MoNbSe2Te2, sheet, -1.5% in-plane biaxial strain | PBE (remark: doubtful) | electron work function 4.97 eV
Cd2PbSSe2 (P-3m1), (0001) plane strained biaxially by +1.2% | PBE | lowest optical phonon frequency at Γ (imaginary shown as negative) -32.07 cm^-1